Calculations on ordered Sn0.5Ge0.5O2 (#22) with PET-OMat-S (machine-learned potential) yield a ΔE_mix vs. I41/amd SnO2 and I41/amd GeO2 of 49.34 meV per atom. Calculations on ordered Sn0.25Ge0.75O2 (#21) with revTPSS yield a ΔE_mix vs. I41/amd SnO2 and I41/amd GeO2 of 29.63 meV per atom.